Calculated properties

FeSb2O6 (P42/mnm), (100) face, d_slab = 9.4 Å
functional: N12
work function: 5.87 eV

Sc3Te2S2 (C2/m)
functional: DFT-r2SCAN
N(E) within ~0.2 eV of E_F: 0.307 states/eV per atom

Mn2Au10AlIn (I4/mmm)
functional: DFT-PBEsol
remark: doubtful
MCA energy (positive for easy-axis anisotropy): -0.134 meV atom⁻¹
magneto-crystalline anisotropy energy (MAE) per volume (positive values favour an easy axis): -1.197 MJ/m³

MgPb2Sn2S5 (R3m), arsenic-on-sulfur substitution (site 3 of 5), site fraction 1/15
functional: r2SCAN+rVV10
ΔE_sub: 1.73 eV